Simulation summary

[r2SCAN] Ca4Ir7As6 (Im-3m), (211) surface: surface formation energy = 1.2 J m⁻²
[r2SCAN] Sc2TiN3(10-12) slab (P-3m1): surface formation energy = 1.4 J m⁻²
[r2SCAN] Hf10B5Se6(0001) slab (P-3m1): surface formation energy = 0.0 J m⁻²
[r2SCAN+rVV10] MgInGaTe4(101) slab (I-4) (remark: may be polar): surface formation energy = 0.6 J m⁻²
[r2SCAN] Sc3Hf2Si3(10-10) slab (P6_3/mcm): surface formation energy = 1.7 J m⁻²
[r2SCAN] CaNiN (P42/mmc), (103) surface, no spin: surface formation energy = 1.5 J m⁻²
[r2SCAN+rVV10] ZnNiP2S6(011) slab (C2): surface formation energy = 0.3 J m⁻²
[r2SCAN] LiSrBiMoO6 (P21), (10-2) surface: surface formation energy = 0.6 J m⁻²
[r2SCAN] PX-phase PbTiO3(310) slab: surface formation energy = 0.5 J m⁻²
[r2SCAN+rVV10] Mg5InAl9Te20 (P1), (3-11) surface: surface formation energy = 0.6 J m⁻²
[r2SCAN] BaSrTi2O6(110) slab (P4/mmm): surface formation energy = 1.2 J m⁻²
[r2SCAN+U] V2SiO4(100) slab (Fd-3m) (remark: may be polar): surface formation energy = 1.7 J m⁻²
[r2SCAN+rVV10] Ba2AlSbTe2 (Pnma), (100) surface: surface formation energy = 0.6 J m⁻²
[r2SCAN] Lu2Sc4WN8(001) slab (Cm): surface formation energy = 1.2 J m⁻²
[r2SCAN+rVV10] Os2HfSn(331) slab (Fm-3m): surface formation energy = 2.9 J m⁻²
[r2SCAN] Sc8SbO4(AsO4)7(102) slab (I-42m): surface formation energy = 1.6 J m⁻²